Calculated properties

Compound  Symmetry  Functional  Result
PdInTe₄  C2/m, no. 12  r2SCAN+rVV10  optical absorption per unit volume of a small spherical particle in water between 400 and 700 nm 17 μm²/μm³; optical absorption per unit volume of a small spherical particle in water between 700 and 1350 nm 3.8 μm²/μm³
Ca3GeS4  Pmm2  r2SCAN  germanium electric field gradient (Vzz) 6.01 ×10²¹ V/m²; EFG asymmetry parameter η at the Ge site 0.27; magnitude of e²qQ/h at the Ge site 28.5 MHz; highest pure quadrupole resonance frequency of germanium 4.72 MHz
Gd3Ni8Al  P63/mmc  r2SCAN  V/N 14.7 Å³ per atom
TlYGeS₄  P2₁/m, no. 11  r2SCAN+rVV10  theoretical bandgap energy 2.26 eV
Co7Pt3  C2/m  r2SCAN  B0 212 GPa
AmZnPO  R3̄m, no. 166  r2SCAN  density of electronic states at εF 0.38 per eV per atom
BaInBi4  F-43m  r2SCAN+rVV10  V/N 34.5 Å³ per atom
PbNi(SO₄)₂  C2/m, no. 12  HSE06  theoretical Eg^dir 5.68 eV; theoretical SOC-corrected band gap 5.34 eV
SrPt2Ga2  I4/mmm  r2SCAN  PDOS(EF) of strontium 4d orbitals per eV per atom of Sr 0.32; PDOS(EF) of platinum 5d orbitals per eV per atom of Pt 0.30; PDOS(EF) of gallium 4s orbitals per eV per atom of Ga 0.037; PDOS(EF) of gallium 4p orbitals per eV per atom of Ga 0.35
Na3NbO4  C2/m  r2SCAN  electron effective mass 3.40 m_0
Zr₂Co₃  Fdd2, no. 43  r2SCAN  NN Co–Co separation 2.27 Å; Zr–Co nearest-neighbor distance 2.66 Å
Ba₂DyReO₆  Fm3̄m, no. 225  r2SCAN  average Ba Bader charge 1.58 e; average Dy Bader charge 2.12 e; average Re Bader charge 2.57 e; average O Bader charge -1.31 e
Zr₈Te₂S  C2/m, no. 12  r2SCAN  4d orbital population per Zr atom (occupied states) 3.2; centroid of the occupied Zr 4d PDOS (EF = 0) -1.75 eV; 5s orbital population per Te atom (occupied states) 1.6; centroid of the occupied Te 5s PDOS (EF = 0) -13.18 eV; 5p orbital population per Te atom (occupied states) 4.2; centroid of the occupied Te 5p PDOS (EF = 0) -5.13 eV
SrNi₃  R3̄m, no. 166  r2SCAN  reflectivity (450 nm) 53 %; reflectivity (550 nm) 51 %; reflectivity (633 nm) 54 %; reflectivity (650 nm) 54 %
La₃Ru₂Sn₃  C2/m, no. 12  r2SCAN  real part of the dielectric function at 633 nm 2.3; imaginary relative permittivity (2nk) at 633 nm 21
Ba₃Rh₃In  Cmcm, no. 63  r2SCAN  worst-axis ρ0λ 44.8 ×10⁻¹⁶ Ω m²
Y₂Bi  I4/mmm, no. 139  r2SCAN+rVV10  bismuth electric field gradient (Vzz) 1.90 ×10²¹ V/m²; EFG asymmetry parameter η at the Bi site 0.00; magnitude of e²qQ/h at the Bi site 19.4 MHz; highest pure quadrupole resonance frequency of bismuth 3.23 MHz
Sc₆Co₂Si  Immm, no. 71  r2SCAN  number of interstitial electrons per formula unit 0.41
MnFeZn4  P4/mmm  r2SCAN  volume dependence of the magnetic moment, ∂ln m/∂ln V 0.75; bulk modulus 101 GPa
In₈Ga₃Sn₄  P4̄m2, no. 115  r2SCAN  V/N 25.5 Å³ per atom
Na₃FeS₃  P2₁/c, no. 14  r2SCAN  iron electric field gradient (Vzz) 3.27 ×10²¹ V/m²; EFG asymmetry parameter η at the Fe site 0.32
RaSr2CoO5  I4/mcm  r2SCAN+U  radium electric field gradient (Vzz) -23.7 ×10²¹ V/m²; EFG asymmetry parameter η at the Ra site 0.00; strontium electric field gradient (Vzz) -7.16 ×10²¹ V/m²; EFG asymmetry parameter η at the Sr site 0.43; magnitude of e²qQ/h at the Sr site 52.8 MHz; highest pure quadrupole resonance frequency of strontium 8.67 MHz
YCrFeSi₂  I4̄m2, no. 119  r2SCAN  iron electric field gradient (Vzz) -0.87 ×10²¹ V/m²; EFG asymmetry parameter η at the Fe site 0.00; silicon electric field gradient (Vzz) 2.01 ×10²¹ V/m²; EFG asymmetry parameter η at the Si site 0.64
C₁₃H₁₂N₂O  P1̄, no. 2  r2SCAN+rVV10 shifted to the HSE06 gap  refractive index extrapolated to infinite wavelength 1.83; electronic part of the relative permittivity (εel) 3.35; optical constant n at 589 nm 1.89; static electronic birefringence 0.446; birefringence at 589 nm 0.519; νd 18
K₃Y₃USe₈  R3̄m, no. 166  r2SCAN+rVV10  formation energy from the elements -1.94 eV/atom
CsUVCl₆  P312, no. 149  r2SCAN+U+rVV10  V–Cl nearest-neighbor distance 2.51 Å; U–Cl nearest-neighbor distance 2.76 Å; Cs–Cl nearest-neighbor distance 3.43 Å
C₁₇H₁₃NO₄  P2₁, no. 4  r2SCAN+rVV10  density of states effective mass for electrons 9.1 m_0; CB effective density of states at room temperature 6.9e+20 per cm³; energy distance from the lowest conduction band to the next 0.00 eV; effective mass of holes 15 m_0; density of states effective mass of holes 10 m_0; effective valence band density of states (300 K) 8e+20 per cm³
AmTaF₇  P2₁/m, no. 11  r2SCAN  density of states effective mass for electrons 7.8 m_0; CB effective density of states at room temperature 5.4e+20 per cm³; spacing of the two lowest conduction bands in the spin channel of the CBM 0.00 eV; energy separation to the opposite-spin conduction band minimum 0.25 eV; density of states effective mass of holes 29 m_0; effective valence band density of states (300 K) 3.9e+21 per cm³
Cs₃SI  Pnma, no. 62  r2SCAN+rVV10  V/N 47.8 Å³ per atom
HfTa₂Mn₃  P4/mmm, no. 123  r2SCAN  magnetic moment 0.08 μB/atom
Li₃FeN₂  Ibam, no. 72  r2SCAN shifted to the HSE06 gap  refractive index extrapolated to infinite wavelength 2.36; electronic part of the relative permittivity (εel) 5.56; optical constant n at 589 nm 2.50; static electronic birefringence 0.377; birefringence at 589 nm 0.451; νd 12
BaYFe₄O₇  C2, no. 5  HSE06  maximum absolute site-projected moment within Fe spheres 3.59 μB; maximum absolute site-projected moment within O spheres 0.21 μB